Computed values

With r2SCAN+rVV10, we obtain for monoclinic Pd<sub>3</sub>RhTe<sub>8</sub> (No. 12) an enthalpy of formation of -0.38 eV atom⁻¹.